According to RPBE on rescaled r²SCAN geometries, a free-standing 1.02 nm thick (100) film of cubic Al3Sc intermetallic in Pm-3m (5-atomic-layer slab, Al termination on both surfaces, 300 K, current ∥ [010]) (remark: not checked against measurements) has a ballistic conductance per width of 7.19 G₀/nm, a ballistic conductance per cross-sectional area of 0.539 ×10¹⁵ S/m², a ratio to the bulk's ballistic conductance per area of 0.938 and a ratio to the bulk's conductivity (at the same constant relaxation time) of 0.871.
At the RPBE ΔSCF on r²SCAN+rVV10 geometries level, a surface Co atom (bonded to 9 Co, and to F and Mo of the adsorbate; level with the adsorbate-free surface's top heavy atom) beside reacted MoF6 (split into F5Mo (on Co) and F (on Co)) on pristine Co(0001) (areal coverage of 1.19 per square nanometer) (remark: its lab check passed, but had no case like this; other products may be lower; about the mean of a spin-split line) shows a core-level Co 2p3/2 binding-energy shift (relative to the substrate's own line) of -0.11 eV.
According to r²SCAN+rVV10, the ligand transfer F* + SiHCl(CH3)2 → Cl* + SiHF(CH3)2, which hands Cl to a top Hf atom (originally bonded to 5 F and 1 O) on a-HfO2 with an areal fluorine density of 6.7×10¹⁴ cm⁻² (1.19 nm² slab cell) (remark: one patch of a glass that a learned potential made; the surface is metastable, as it has a lower form) has a length of the new Cl-Hf bond in the product of 2.35 Å.
According to B2GP-PLYP-D3(BJ)//ωB97X-D3(BJ), the gas-phase electron-impact dissociative ionization HNSi + e⁻ → Si⁺ + NH + 2e⁻ (parent molecule: iminosilylene) (remark: not checked against measurements) has a thermochemical threshold energy at 0 K of 14.47 eV.
At the transition-state theory on rev-vdW-DF2//r²SCAN+rVV10 level, the reaction Ru(tmm)(CO)3 → Ru(tmm)(CO)2* + CO (Ru(tmm)(CO)3 = tricarbonyl(trimethylenemethane)ruthenium) at a full inhibitor layer of (dimethylamino)trimethylsilane (bound by SiMe3(NMe2) + H* → SiC3H9* + C2H7N; 2.5 per nm²), less one molecule per cell, on amorphous Si2N2O with 1.7 NH2, 3.4 OH and 3.4 NH per nm² (1.18 nm² cell, gas at 10 Pa) (remark: not checked against measurements; its edge-sharing tetrahedra may be unusually reactive; one patch of a glass that a learned potential made; the slab has a lower form; with estimated vibrations) shows a Arrhenius activation energy of the reaction from the adsorbed state (250 °C) of 1.88 eV, a log10 of the rate constant of the reaction from the adsorbed state in s⁻¹ (250 °C) of -4.4, a log10 of the reverse rate constant in s⁻¹ (250 °C) of 8.2, a Arrhenius activation energy of desorption of the gaseous product (250 °C) of 0.21 eV, a log10 of the rate constant of desorption of the gaseous product in s⁻¹ (250 °C) of 11.4 and a log10 of the reaction probability per collision (250 °C) of -18.3.
According to LAK on r²SCAN geometries, a Ga atom (bonded to 4 O; 3.45 Å from the defect) at an O vacancy (charge +2; the missing O was bonded to 3 In and 1 Ga; nearest metals Ga at 2.2 Å, In at 2.2 Å, In at 2.3 Å, In at 2.6 Å and Ga at 3.4 Å) in amorphous InGaZnO4 (remark: such values missed their lab check; a learned potential made the glass) has a quadrupole coupling C_Q of ⁷¹Ga of 14.9 MHz.
At the ωB97M-V//ωB97X-D3(BJ) level, gaseous Zr(OH)2 (name: dihydroxozirconium) (remark: not checked against measurements; a ground state's spin is unsure) shows an adiabatic ionization energy of 6.05 eV, a vertical electron affinity of 0.56 eV and an adiabatic electron affinity of 0.65 eV.
At the r²SCAN-D4//ωB97X-D3(BJ) level, the gas-phase ion-pair formation e⁻ + Mo(NtBu)2(OH) → Mo(NtBu)(OH)⁻ + NtBu⁺ (rearranged) + e⁻ (remark: not checked against measurements) shows a thermochemical threshold energy at 0 K of 9.77 eV.
According to DD-r²SCAN, interstitial Ni in 4H-SiC in P63mc (in its lowest form at each charge) (remark: not checked against measurements) has a transition level above valence band (+1/0) of 0.81 eV, a pressure coefficient of the transition level's height above the valence band (+1/0) of -7 meV/GPa and a pressure coefficient of the transition level's depth below the conduction band (+1/0) of 10 meV/GPa.
At the HSE06 + Boltzmann transport with a constant mean free path level, B2 YAu in Pm-3m (at the r2SCAN equilibrium geometry) (remark: the same calculation in r2SCAN missed its lab check) shows an apparent carrier density from the size of the mean Hall coefficient at 295 K of 12.0 ×10²² cm⁻³ and a Hall mobility at 295 K per nm of mean free path of 0.434 cm²/(V s).
At the RPBE ΔSCF on r²SCAN+rVV10 geometries level, an N atom (in C8H24N4Ta; bonded to 2 C and Ta, and to Ti of the surface; one of 2 alike) of reacted Ta(NMe2)5 (split into C8H24N4Ta (on Si and Ti) and C2H6N (on Ti)) on pristine (001) facet of C54-type TiSi2 (areal coverage of 0.64 per square nanometer) (remark: its lab check passed, but had no case like this; the thin slab distorts; the surface is metastable, as it has a lower form; other products may be lower) shows a core-level N 1s binding energy (from the Fermi level, calibrated to one measured line) of 398.26 eV.
At the HSE06 on r²SCAN geometries level, an O atom (bonded to 4 In; 3.18 Å from the defect) at an O vacancy (charge 0; the missing O was bonded to 3 In; nearest metals In at 1.4 Å, In at 2.1 Å, In at 2.4 Å, In at 3.3 Å and In at 3.3 Å) in amorphous In-Zn oxide (In:Zn = 2:1) (remark: such values missed their lab check; a learned potential made the glass) shows a quadrupole coupling C_Q of ¹⁷O of -2.01 MHz.
At the hybrid DFT (HSE06) level, wz-Ga0.75Sc0.25N with a cation-site La concentration of 8.33% (σ = 0, monodomain, single SQS configuration, Ga32Sc12La4N48) (remark: not checked against measurements) shows a piezoelectric constant e33 of 1.76 C/m², a piezoelectric constant e31 of -0.51 C/m², a piezoelectric constant e15 of -0.34 C/m² and a piezoelectric constant e31,f of a clamped film of -1.37 C/m².
According to PBE0-D3(BJ)//ωB97X-D3(BJ), gaseous S(O)H (name: hydridooxosulfur) (remark: this method's mean absolute error is over its lab check's limit) has an adiabatic electron affinity of 1.13 eV.
At the ωB97M-V without VV10//ωB97X-D3(BJ) level, gaseous Ge(OH)(Me-amd) (name: (N,N'-dimethylacetamidinato)(hydroxo)germanium) shows a dipole moment of 5.06 D.
According to HISS, non-defect Ga-O bond near the interface of a-InGa3Zn2O8 covered by a-HfO2 (2.2 Å into the amorphous InGa3Zn2O8 from interface 1, total charge 0, reaction: Ga-O + NH3 → Ga-NH2 + H-O) (remark: one path at one site in one model; an end point may not be fully relaxed; not checked against measurements) has an energy of the initial state relative to the neutral site alone and NH3 in the gas of 0.32 eV.
At the ωB97M-V/SMD//B3LYP-D4 with no outer waters level, aqueous [Co(C4H5NO4)(H2O)3] (octahedral, quartet, ligand bound by 1 amine N and 2 carboxyl O; ligand, in any protonation state: iminodiacetate) shows a HOMO energy of -9.270 eV, a LUMO energy (may be a diffuse state) of 0.577 eV, a continuum solvation energy of -298.3 kJ/mol and a dipole moment of 24.20 D.
According to transition-state theory on HSE06-D3(BJ)//r²SCAN+rVV10, tricarbonyl(trimethylenemethane)ruthenium adsorbed on a full inhibitor layer of pyridine (bound by pyridine + H* → C5H6N*; 1.4 per nm²), less one molecule per cell, on a-TiO2 (4.1 OH/nm²) (1.46 nm² periodic slab, gas held at 10 Pa) (remark: not checked against measurements; one patch of a glass that a learned potential made; with estimated vibrations) has a log10 of the equilibrium fractional coverage by the intact molecule, ignoring reactions (250 °C) of -7.0.
At the r²SCAN-D4//PBE0-D3(BJ) level, the gas-phase reaction SiH3(OEt) → SiH3(OH) + C2H4 (remark: not checked against measurements) shows an activation enthalpy at 298 K (one step) of 242.4 kJ/mol.
At the transition-state theory on ωB97M-V//r²SCAN+rVV10 level, the reaction O-H* + Ru(EtCp)(dmpd) → O-Ru(dmpd)* + EtCpH (Ru(EtCp)(dmpd) = (2,4-dimethylpentadienyl)(ethylcyclopentadienyl)ruthenium) on a-Ta2O5 (4.7 OH/nm²) (1.27 nm² periodic slab, gas held at 10 Pa) (remark: r2SCAN+rVV10 missed its lab check on sticking probabilities; one patch of a glass that a learned potential made; the saddle may be that of another motion; the slab has a lower form; with estimated vibrations) shows a log10 of the rate constant of the reaction from the adsorbed state in s⁻¹ (250 °C) of -2.3.
At the rev-vdW-DF2//r²SCAN+rVV10 level, the reaction O-H* + MoF6 → O-MoF5* + HF on methylated a-SiO2 (SiOCH model) with 2.8 Si-CH3 and 1.4 OH per nm² (in-plane cell area 1.45 nm²) (remark: not checked against measurements; one patch of a glass that a learned potential made; the slab may have a lower form) shows a reaction energy (from the separated reactants to the adsorbed products) of -0.42 eV, a reaction energy (from the separated reactants to the separated products) of -0.16 eV and a desorption energy of the gaseous product of 0.26 eV.
According to DFT (r2SCAN), C in an interstitial position in w-AlN (charge +4, C3v symmetry, local vibrational mode: the 2nd highest of 2, mostly of atoms other than the defect's C) has a harmonic wavenumber of 966 cm-1.
At the rev-vdW-DF2 level, S_Ti in γ-TiAl(110) (Al termination, site depth 1.3 Å) (indices in the basis of the four-atom cell's lattice vectors) shows a height of S above the clean surface's top atoms of -1.16 Å, a displacement of S from the lattice site of 0.16 Å, a distance from S to the nearest Ti of 2.52 Å, a distance from S to the nearest Al of 2.84 Å, a Bader charge of S of -1.35 e and a largest displacement of a host atom of 0.31 Å.
According to PBEsol ΔSCF on r²SCAN+rVV10 geometries, a surface O atom (bonded to 2 Al; 4.2 Å below the adsorbate-free surface's top heavy atom) beside intact adsorbed ZrCl4 on non-crystalline Al2O3 carrying 7.2 fluorine atoms per nm² of surface (areal coverage of 0.90 per square nanometer) (remark: its lab check passed, but had no case like this; one small patch, and a learned potential made the glass; the surface is metastable, as it has a lower form; a bond of the surface opens) has a core-level O 1s binding energy (from the vacuum level of the adsorbate-free surface, calibrated to one measured line) of 537.25 eV and a core-level O 1s binding-energy shift (relative to the substrate's own line) of -0.49 eV.
According to HSE06 on r²SCAN geometries, an O atom (bonded to 4 In; 3.38 Å from the defect) at an O vacancy holding two H (charge +2; as one H on metal and a hydroxyl; the missing O was bonded to 3 In and 1 Zn; nearest metals Zn at 1.9 Å, In at 2.2 Å, In at 2.2 Å, In at 2.7 Å and Zn at 3.3 Å) in amorphous indium zinc oxide with an atomic In:Zn ratio of 1:1 (remark: such values missed their lab check; a learned potential made the glass; the structure isn't a minimum in HSE06) has a quadrupole coupling C_Q of ¹⁷O of -0.91 MHz.
According to r²SCAN+rVV10, antipolar orthorhombic (Pbca) Hf0.5Zr0.5O2 with Y on 6.25% of the cation sites and compensating vacancies on 1.56% of the O sites (clamped to the polar phase's (111) plane at +1% biaxial strain, in its own lowest orientation, one quasi-random Hf15Zr15Y2O63 cell) has a volume per cation site of 34.05 Å³ and a mean in-plane stress (positive if tensile) of 4.0 GPa.
According to scalar-relativistic MP2, the helium–bismuth neutral-atom pair in isolation (lowest-lying state found, measured from the free-atom dissociation limit) (remark: not checked against measurements; lacks spin-orbit coupling, which matters here) has an interaction energy (2 Å apart) of 1.577 eV, an interaction energy (2.2 Å apart) of 0.898 eV, an interaction energy (2.4 Å apart) of 0.508 eV, an interaction energy (2.6 Å apart) of 0.285 eV, an interaction energy (2.8 Å apart) of 0.158 eV and an interaction energy (3 Å apart) of 0.085 eV.
At the DFT-PBEsol level, polar orthorhombic HfO2 (space group 29) with cation-site Be at 3.12% and compensating O vacancies on 1.56% of the O sublattice ((111) film, +2% biaxial strain, Hf31BeO63 SQS cell, single domain, axis 1 = long axis, axis 3 ∥ P (fluorite reference)) (remark: not checked against measurements) shows a piezoelectric constant d33,f of a clamped film (along its normal) of 0.09 pm/V.
At the LC-ωPBE-D3(BJ)/SMD//B3LYP-D4 level, the cleavage of the Si–Cl bond in the SiH2(SiH3)–Cl cluster model of halogen-etched silicon by OH⁻ in aqueous solution (microsolvated by 3 additional H2O, c(etchant) = 1 mol/L, direct path without an adduct) (remark: this method missed its lab check) shows a Gibbs energy of the reactant complex relative to the separated reactants (25 °C) of 30.4 kJ/mol and a Gibbs energy of the product complex relative to the separated reactants (25 °C) of -77.6 kJ/mol.
At the r²SCAN ΔSCF level, a Zr atom (bonded to 6 O at 2.00 to 2.27 Å; 3.9 Å into the amorphous ZrO2 from the electrode's outer plane) in a stack of amorphous ZrO2 between Pt(111) electrodes (remark: atoms' shifts narrowly missed their lab check; one small model of the interface; the oxide's binding energies are probably too high) shows a difference of the Zr 3d binding energy from that of gaseous ZrF4 (the solid's counted from the Fermi level, and the gas's from the vacuum level) of -9.66 eV.
At the r²SCAN+rVV10 level, the etch step (*Si)2(*SiH)SiH + HF(g) + NH3(g) → (*Si)2(*SiH)SiF + H2(g) + NH3(g) (HF replacing H, with NH3 as the proton's relay) on Si(100)-(2×1), with one H on each dimer atom (1.18 nm² cell) (remark: this method missed its lab check on barriers; a barrierless path may exist; a higher saddle may lie on the way; the saddle covers only a later part of the step) shows an activation barrier (from the adsorbed state) of 0.50 eV and a transition-state energy (relative to the separated reactants) of -0.44 eV.
At the DFT-PBEsol level, a single Mo adatom on two layers of pseudomorphic Nb on W(110) (remark: not checked against measurements; the added element's arrangement is assumed) shows a hopping diffusion barrier in the easiest direction of 0.261 eV.